According to optB86b-vdW, RbCeS2 (R-3m, rhombohedral) has a maximum site-projected spin moment of 0.955 μB.
At the LAK level, AuCrO2 (P63/mmc, hexagonal) (remark: not the ground state) shows a maximum site-projected spin moment of 2.926 μB.
At the r²SCAN+D3(BJ)-ATM level, Rb4RuO4 (C2/m, monoclinic) shows a maximum site-projected spin moment of 1.125 μB.
At the PBEsol+SOC level, CaMnSiCO6 (R3) shows a maximum site-projected spin moment of 4.498 μB and a max. abs. orbital moment on a single atom of 0.000 μB.